BN, recoiling B atom, hexagonal BN structure, bonded to 3 N, 192-atom cell at 0 K, at r2SCAN+rVV10's lattice, kicked about 3° off [10-10], 59° from pointing at a bonded neighbour, on a line that passes 0.1 Å from the N atom 2.9 Å ahead by r2SCAN molecular dynamics (remark: not checked against measurements; from the kinematics of one head-on collision with a free atom) → minimum Xe ion energy to give the threshold recoil (for any lasting damage) 229 eV, minimum electron energy to give the threshold recoil (for any lasting damage) 254 keV